gaseous Co(CO)2(NO)(NMe3), name: dicarbonyl(nitrosyl)(trimethylamine)cobalt | G0W0@ωB97X-D3(BJ)//ωB97X-D3(BJ) (remark: not checked against measurements; spin-contaminated) | binding energy of occupied level 25 counted down from the HOMO, degenerate levels counted once: 19.9 eV | binding energy of occupied level 26 counted down from the HOMO, degenerate levels counted once: 20.6 eV | binding energy of occupied level 27 counted down from the HOMO, degenerate levels counted once: 21.6 eV | binding energy of occupied level 28 counted down from the HOMO, degenerate levels counted once: 23.7 eV | binding energy of occupied level 29 counted down from the HOMO, degenerate levels counted once: 29.5 eV | binding energy of occupied level 30 counted down from the HOMO, degenerate levels counted once: 33.7 eV
gaseous HfCl4(py), name: tetrachloro(pyridine)hafnium | G0W0@ωB97X-D3(BJ)//ωB97X-D3(BJ) (remark: not checked against measurements) | binding energy of occupied level 25 counted down from the HOMO, degenerate levels counted once: 26.4 eV | binding energy of occupied level 26 counted down from the HOMO, degenerate levels counted once: 30.4 eV